DFT results

Calculations on YLu$_3$S$_4$Te$_2$ (C2) with HLE17 (remark: doubtful) yield a CBM effective mass of 0.75 m₀.